We ran DFT-r2SCAN on an O atom (bonded to 2 Ga and 1 Zn; 2.69 Å from the defect) at an O vacancy (charge +2; the missing O was bonded to 1 Ga and 2 Zn; nearest metals Zn at 2.1 Å, Zn at 3.1 Å, Zn at 3.3 Å, Zn at 3.4 Å and In at 3.4 Å) in amorphous InGaZnO4 of low density (5.24 g/cm³) (remark: such values missed their lab check; a learned potential made the glass; includes a lasting rearrangement of the glass) and found that its ¹⁷O quadrupole coupling C_Q (eQV_zz/h) is 4.97 MHz and its quadrupolar asymmetry is 0.25.